First-principles data

Compound	Symmetry	System	Theory	Result
orthorhombic ordered Hf₀.₂₅Zr₀.₇₅O₂	C222	-	DFT (r2SCAN)	electron effective mass 0.65 m₀
CsKCl2	R-3m	+0.5% biaxial strain in the (0001) plane	GW (G0W0@PBE)	calculated bandgap energy 7.7 eV
BN	-	sheet, +2% biaxial strain in its plane	non-SCC DFTB+LJ (tight binding)	wavenumber of the lowest-lying optical phonon at the Brillouin zone centre (negative if imaginary) 709.5 1/cm
tetragonal ordered Mg₀.₅Zn₀.₅O	P4̄m2	-	PBE+D3(BJ)	hole effective mass mh* harmonically averaged over directions 0.822 m₀